Calculated properties

Q: What does r2SCAN+rVV10 give for C6H12O12·2H2O (P-1)?
A: The formation enthalpy is -0.93 eV/atom.

Task: estimate the r²SCAN result for Rb2SrAs2O6 (C2/m).
Answer: formation enthalpy -2.00 eV/atom

Task: estimate the r²SCAN result for Sr2UHfN4 (P2/m).
Answer: formation enthalpy -1.51 eV/atom

Q: What does r²SCAN give for K2BaPuO4 (P2/m)?
A: The formation enthalpy is -2.58 eV/atom.

Task: estimate the r2SCAN+rVV10 result for graphite (C) (P63/mmc).
Answer: formation enthalpy 0.00 eV/atom
When C (diamond, Fd-3m) is measured, the formation enthalpy is 1.9 kJ/mol (298 K, calorimetry).

Q: What does r²SCAN give for Mg2Au5Al (Pbam)?
A: The formation enthalpy is -0.47 eV/atom.

Task: estimate the r2SCAN+U result for PbMn3(BO3)4 (R32).
Answer: formation enthalpy -2.22 eV/atom

Q: What does r²SCAN give for Cu2MnGeS4 (I-42m)?
A: The formation enthalpy is -0.60 eV/atom.

Q: What does r2SCAN+U give for MnZr4(PO4)6 (R-3)?
A: The formation enthalpy is -3.01 eV/atom.

Q: What does r²SCAN give for ZrTi5Mn4 (P4/mmm)?
A: The formation enthalpy is -0.07 eV/atom.

Q: What does r2SCAN+rVV10 give for Fr3RbSe2 (P-4m2)?
A: The formation enthalpy is -1.21 eV/atom.

Q: What does r2SCAN+rVV10 give for K2Li4BiSb (Pmm2)?
A: The formation enthalpy is -0.64 eV/atom.